Calculated properties

DFT-r2SCAN predicts that the (110) surface of LiCaMgSiN3 (space group C2/m) (ending in N over LiCa) has a surface energy of 1.4 J/m².